Computed values

| Formula | Functional | Remark | Electron barrier height [eV] | Hole barrier height [eV] |
|---|---|---|---|---|
| NiSb on ZnS(001) | r²SCAN with HSE06 band edges | this method failed a lab check: a barrier's change between two contacts on one III–V crystal; this method failed a lab check: a barrier's change between two nitrides or other such compounds on Si or Ge | 1.71 | 1.65 |
| film of tantalum digermanide (10-10) [P6_222] on gallium phosphide (110) [F-43m] | r²SCAN+rVV10 with HSE06 band edges | this method failed a lab check: a barrier's change between two metals on one substrate | 1.43 | 0.783 |
| erbium monosilicide contact to beryllium telluride (001) | r²SCAN with HSE06 band edges | this method failed a lab check: a barrier's change between two contacts on one III–V crystal; this method failed a lab check: a barrier's change between two nitrides or other such compounds on Si or Ge; 4f levels left out | 1.37 | 1.04 |
| film of FeCo (110) [Pm-3m] on calcium stannate (001) [Pnma] | r²SCAN+rVV10 with HSE06 band edges | this method failed a lab check: a barrier's change between two metals on one substrate | 0.380 | 3.83 |